Simulation summary

At the r²SCAN level, monoclinic Ti2NbO5(1 0 2) surface (C2/m) shows a surface energy of 1.11 J/m2.
According to r2SCAN+rVV10, hexagonal Li2BaAu3(21-31) surface (P6/mmm) has a surface energy of 0.75 J/m2.
According to r²SCAN, triclinic ordered GdGa0.875Al0.125O3(1 -1 0) surface (P-1) has a surface energy of 1.44 J/m2.
At the r2SCAN+rVV10 level, orthorhombic TiV2Mo(1 1 2) surface (Immm) shows a surface energy of 2.66 J/m2.
According to r²SCAN, hexagonal Mn2Fe3Ge(10-13) surface (P63/mmc) has a surface energy of 1.77 J/m2.
According to r²SCAN, orthorhombic Tl2Cu2S3(1 0 0) surface (Pnma) has a surface energy of 0.26 J/m2.
According to r²SCAN, orthorhombic MgNiAl4(2 1 0) surface (Pmma) (spin-unpolarized) has a surface energy of 1.19 J/m2.
At the r²SCAN level, monoclinic BaIn2F8(1 0 0) surface (C2/m) shows a surface energy of 0.43 J/m2.